Janus SnSSe (P3m1), sheet, 4 layers / PBE+D3(BJ) (remark: doubtful) / electron affinity 5.89 eV
Nb2W3S5Se5 (Cm), sheet, 1 layer / r2SCAN (remark: doubtful) / electron affinity 5.49 eV
Ge2SbAlSe5 (P3m1), sheet, 1 layer / LDA+SOC (remark: doubtful) / electron affinity 5.28 eV
boron nitride (BN) (P-6m2, No. 187), two-dimensional structure, 1 monolayer / r2SCAN / electron affinity 0.81 eV [measured: BN (cubic, F-43m): electron affinity = -0.3 eV]
ordered Mg0.5Zn0.5O (P3m1, No. 156), (11-20) slab, 9.8 Å slab / WC / electron affinity 3.67 eV
ordered Hf0.5Zr0.25Ti0.25S2, two-dimensional structure / SCAN / electron affinity 5.48 eV
Zn2PBr (R3m), sheet, 1 layer / r2SCAN (remark: doubtful) / electron affinity 3.43 eV
CaFCl (P6_3/mmc, No. 194), (11-20) slab, 7.8 Å slab / r2SCAN / electron affinity 1.30 eV
9R-ZnS (R3m), (11-20) surface, 7.7 Å film / LDA / electron affinity 3.49 eV [measured: ZnS (zincblende, F-43m): electron affinity = 3.9 eV]
anhydrous zinc sulfate (ZnSO4) (I-4, No. 82), (100) slab, 5.0 Å slab / PBEsol / electron affinity 4.01 eV
o-silicon monophosphide, two-dimensional structure, 2 ML / HSE06@PBE / electron affinity 3.68 eV
2H-SnS2 (P-3m1), sheet, 5 layers / PBE+D3(BJ) / electron affinity 5.24 eV [measured: SnS2 (P-3m1): electron affinity = 4.16 eV (single crystal, 300 K, slight surface contamination, possible band bending, XPS and IPES)]
ordered Hf0.5Zr0.5O2 (P2_1/m, No. 11), (010) slab, 7.1 Å slab / LDA / electron affinity 2.63 eV
hexagonal CsMgCl3 (P63/mmc), (11-20) surface, 14.9 Å film / PBE / electron affinity 2.08 eV
silicon(IV) oxide (SiO2) (Cc, No. 9), (010) slab, 8.8 Å slab / PBE0@PBE / electron affinity 4.02 eV [measured: SiO2 (phase not stated): electron affinity = 0.9 eV]
HfSnO4 (Cmmm, No. 65), (010) slab, 13.6 Å slab / PBEsol / electron affinity 5.60 eV